First-principles data

| formula | space group | functional | DOS at E_F with SOC [per eV per atom] |
|---|---|---|---|
| PaSe5 | Cmcm | r2SCAN+rVV10 | 0.12 |